## bismuth titanium sulfide (BiTiS2) (R-3m)
r2SCAN, from the optical spectrum results
plasma frequency of the Drude term: 5.33 eV

## Ag3O (P-31m)
r2SCAN, from the optical spectrum results
plasma frequency of the Drude term: 1.76 eV

## Mg3Pd4Ga intermetallic (Im-3m), wavelength: 633, thickness: 10
PBEsol, from the optical spectrum results
plasma frequency of the Drude term: 5.66 eV

## RbBa3Bi4O12 (Im-3m)
r2SCAN, from the optical spectrum results
plasma frequency of the Drude term: 3.79 eV